Simulation summary

With r2SCAN, we obtain for stillwellite-type BaBAsO5 a density of 4.57 g cm⁻³, an E_hull (compound itself excluded from the hull) of -22 meV/atom and a cohesive energy (E_coh) of 5.56 eV atom⁻¹.

With r²SCAN+U, we obtain for Ni2SiO4 (Pnma) a density of 4.89 g cm⁻³ and an E_hull (compound itself excluded from the hull) of -8 meV/atom. In experiments on it, the density is 4.933 g/cm³ (olivine, single crystal, 298 K).

With r2SCAN, we obtain for V3Si (P4_2/n) a density of 5.62 g cm⁻³, an E_hull (compound itself excluded from the hull) of 126 meV/atom, a cohesive energy (E_coh) of 5.05 eV atom⁻¹ and a density of states at the Fermi level of 0.66 per eV per atom. When V3Si (Pm-3n) is measured, the density is 5.74 g/cm³ (specific gravity).

With r2SCAN, we obtain for Y6WO12 (R-3) a density of 5.89 g cm⁻³, an E_hull (compound itself excluded from the hull) of -9 meV/atom and a cohesive energy (E_coh) of 7.14 eV atom⁻¹. Experimentally, Y6WO12 (Fm-3m) has a density of 6000 kg/m³, or 6 g/cm³.

With r2SCAN, we obtain for Ti2ScN3 (C2/m) a density of 5.05 g cm⁻³, an E_hull (compound itself excluded from the hull) of 8 meV/atom, a cohesive energy (E_coh) of 6.64 eV atom⁻¹ and a density of states at the Fermi level of 0.36 per eV per atom.

Calculations on SnZnSbAs (Cc) with r²SCAN+rVV10 yield a density of 5.67 g cm⁻³, an E_hull (compound itself excluded from the hull) of 12 meV/atom and a cohesive energy (E_coh) of 2.91 eV atom⁻¹.

Calculations on Cu4Tl5S4 (I4/m) with r2SCAN yield a density of 8.22 g cm⁻³, an E_hull (compound itself excluded from the hull) of 56 meV/atom, a cohesive energy (E_coh) of 3.20 eV atom⁻¹ and a density of states at the Fermi level of 0.15 per eV per atom.

Calculations on AlFe2Nd (Pmma) with r2SCAN yield a density of 6.39 g cm⁻³, an E_hull (compound itself excluded from the hull) of 44 meV/atom and a density of states at the Fermi level of 0.50 per eV per atom.

With r2SCAN, we obtain for InHf5 (Cmmm) a density of 12.69 g cm⁻³, an E_hull (compound itself excluded from the hull) of 18 meV/atom, a cohesive energy (E_coh) of 5.81 eV atom⁻¹ and a density of states at the Fermi level of 1.10 per eV per atom.

With r2SCAN, we obtain for Mo2Zr2C3 (R-3m) a density of 7.64 g cm⁻³, an E_hull (compound itself excluded from the hull) of 72 meV/atom, a cohesive energy (E_coh) of 7.05 eV atom⁻¹ and a density of states at the Fermi level of 0.44 per eV per atom.

With r2SCAN, we obtain for Sc2PbTe4 (C2/m) a density of 5.75 g cm⁻³ and a cohesive energy (E_coh) of 4.00 eV atom⁻¹.

With rev-vdW-DF2, we obtain for Ga2Sr2I (P6_3/mmc) a density of 4.82 g cm⁻³, an E_hull (compound itself excluded from the hull) of -51 meV/atom and a density of states at the Fermi level of 0.33 per eV per atom.

Calculations on CuHfGeAs (P4/nmm) with r2SCAN yield a density of 9.92 g cm⁻³, an E_hull (compound itself excluded from the hull) of 15 meV/atom, a cohesive energy (E_coh) of 4.83 eV atom⁻¹ and a density of states at the Fermi level of 0.13 per eV per atom.

With r2SCAN, we obtain for PaIn (P4/mmm) a density of 11.54 g cm⁻³, an E_hull (compound itself excluded from the hull) of 85 meV/atom, a cohesive energy (E_coh) of 4.43 eV atom⁻¹ and a density of states at the Fermi level of 1.47 per eV per atom.

With r2SCAN, we obtain for Zr2GeAs3 (P-4m2) a density of 6.97 g cm⁻³, an E_hull (compound itself excluded from the hull) of 29 meV/atom, a cohesive energy (E_coh) of 4.87 eV atom⁻¹ and a density of states at the Fermi level of 0.30 per eV per atom.

Calculations on K3Se2S (P-62m) with r2SCAN yield a density of 2.56 g cm⁻³, an E_hull (compound itself excluded from the hull) of 0 meV/atom and a cohesive energy (E_coh) of 2.88 eV atom⁻¹.

With r²SCAN+rVV10, we obtain for Mg2TeSe (R3m) a density of 3.58 g cm⁻³, an E_hull (compound itself excluded from the hull) of 38 meV/atom and a cohesive energy (E_coh) of 3.42 eV atom⁻¹.

Calculations on TlHo3N (Pm-3m) with r2SCAN yield a density of 11.01 g cm⁻³, an E_hull (compound itself excluded from the hull) of -81 meV/atom and a density of states at the Fermi level of 0.36 per eV per atom.

With r2SCAN, we obtain for ZnY5S4 (I4/m) a density of 4.84 g cm⁻³, an E_hull (compound itself excluded from the hull) of -2 meV/atom, a cohesive energy (E_coh) of 5.29 eV atom⁻¹ and a density of states at the Fermi level of 0.31 per eV per atom.

With r2SCAN, we obtain for Fe2La7Li3O16 (Cm) a density of 6.23 g cm⁻³, an E_hull (compound itself excluded from the hull) of 18 meV/atom and a cohesive energy (E_coh) of 6.11 eV atom⁻¹.

With r2SCAN, we obtain for RhScGe (P-62m) a density of 7.44 g cm⁻³, an E_hull (compound itself excluded from the hull) of -64 meV/atom, a cohesive energy (E_coh) of 5.50 eV atom⁻¹ and a density of states at the Fermi level of 0.33 per eV per atom.

Calculations on Cd3BeS4 (I-42m) with r2SCAN yield a density of 4.47 g cm⁻³, an E_hull (compound itself excluded from the hull) of 31 meV/atom and a cohesive energy (E_coh) of 3.23 eV atom⁻¹.

Calculations on GaTa (Cmmm) with r2SCAN yield a density of 12.73 g cm⁻³, a cohesive energy (E_coh) of 5.57 eV atom⁻¹ and a density of states at the Fermi level of 0.38 per eV per atom.

With r2SCAN, we obtain for LaSbO4 (P2_1/c) (nonmagnetic calculation) a density of 4.66 g cm⁻³ and a cohesive energy (E_coh) of 5.38 eV atom⁻¹.